{"formula": "ZnHgSe2", "sg": "P3m1", "xc": "Stillinger-Weber (force field)", "Voigt–Reuss–Hill shear modulus [GPa]": 23.07, "Young's modulus (Voigt–Reuss–Hill average) [GPa]": 61.27, "elastic stiffness c11 [GPa]": 100.4, "elastic stiffness c12 [GPa]": 46.52, "elastic stiffness c13 [GPa]": 38.73, "elastic stiffness c33 [GPa]": 87.42}
{"formula": "Ge2SiN4", "sg": "I-42d", "case": "+3% uniaxial strain along [100], other dimensions held", "xc": "GGA-PBE", "longitudinal stress in uniaxial tension (+) or compression (−) [GPa]": 8.630}